Computed values

GLLB-SC gives W3MoSe6Te2 in Pm (remark: doubtful) an electron effective mass m* of 0.67 m_0.
GGA-PBEsol gives a freestanding sheet of cupric chloride a magnetization M of 0.00 μB/atom.